First-principles data

formula; symmetry; case; method; total magnetic moment per atom [Bohr magnetons per atom]
CoRhNi2Cu2; Pmm2; 1 + 1 superlattice; DFT-PBEsol; 0.60